Simulation summary

According to r²SCAN, averaged at 300 K, Ca$_2$BeN$_2$ (space group I4/mmm, #139) has an average hole effective mass of 1.12 m_0.
According to HSE06 with spin-orbit coupling, CdSn$_5$Te$_6$ (space group R3m, #160) has a difference between the direct and fundamental band gaps (HSE06+SOC) of 0.00 eV and a HSE06 energy gap without minus with spin-orbit interaction of 0.17 eV.
At the r²SCAN+rVV10 level, CaBiI (space group P2$_1$/m, #11) shows a net magnetization of 0.00 μB/atom.
At the DFT (r2SCAN) level, CdSi(BO3)2 (space group R-3) (remark: without LO-TO splitting) shows a maximum zone-center phonon frequency (no LO-TO splitting) of 1263 cm-1.